First-principles data

TiGe (space group P63/mmc), (0001) surface, 7.6 Å film by PBEsol (remark: doubtful: it includes the strain energy of another functional's geometry) -> surface energy 1.4 J/m²
TaNbN2 (space group P-6m2), (11-20) surface, 6.0 Å film by PBEsol (remark: doubtful: it includes the strain energy of another functional's geometry) -> surface energy 3.0 J/m²
hcp rhodium, (10-11) surface plane, film thickness 6.2 Å by MEAM (force field) -> surface energy 2.7 J/m²
alpha-ThSi2-type LaSi2 (space group I41/amd), (100) surface, 4.3 Å film by LDA (remark: doubtful: it includes the strain energy of another functional's geometry) -> surface energy 1.2 J/m²
aluminum monoxycarbide (space group No. 160), (11-20) surface plane, film thickness 8.1 Å by PBE (remark: doubtful: it includes the strain energy of another functional's geometry) -> surface energy 1.3 J/m²
Al2AsP (space group No. 160), (11-20) surface plane, film thickness 7.9 Å by LDA (remark: doubtful: it includes the strain energy of another functional's geometry) -> surface energy 1.0 J/m²
ZnP2O6 (space group C2/c), (001) surface, 4.7 Å film by PW91 (remark: doubtful: it includes the strain energy of another functional's geometry) -> surface energy 0.9 J/m²
VW2Si6 (space group Immm), (001) surface, 9.5 Å film by MACE-MPA-0 (machine-learned potential) -> surface energy 2.6 J/m²